## N10 Nb1 Ti8 W1 (space group Cmmm, no. 65)
r2SCAN meta-GGA results
average distance between W and its 6 nearest neighbours: 2.147 Å